Calculated properties

According to HSE06, a Cu substitutional on Ag in Ca₂Pd₂Ag (C2/m) (on 1 of 6 sublattice sites) (remark: doubtful: it includes the strain energy of another functional's geometry) has a substitution energy of 0.1 eV.

According to HSE06, neutral Ti on the In site in Ti₄ZnInO₂ (P6̄m2) (32-atom supercell) has a density of states within about 0.4 eV of the Fermi level of 0.377 states/eV per atom.

According to SG4, Fr2KYBr6 (Fm-3m) (remark: doubtful: it includes the strain energy of another functional's geometry) has a formation energy of -1.9 eV per atom.

According to HSE06, N substituting for O in CdCoC2O6 (R-3) (1 in 24) has a calculated gap between filled and empty levels of 2.712 eV, a net spin moment of the cell of 13 μB and a largest spin moment on one atom of 2.792 μB.